formula	system	theory	saddle-point distance R(N···H) of the bond formed in the reaction [Å]	TS bond length of the scissile Si-H bond [Å]	lower bound on the imaginary frequency of the transition state [cm-1]
β-Si₃N₄(0001) slab with 6.0 NH₂ and 6.0 NH surface sites per nm²	reaction N-SiHCl2* + N → N-SiCl2* + NH (hydrogen abstraction by a radical; following N-H* + SiHCl3 → N-SiHCl2* + HCl; the grafted Si is bonded to one NH of the surface), 1.50 nm² cell	r²SCAN+rVV10	1.30	1.73	1255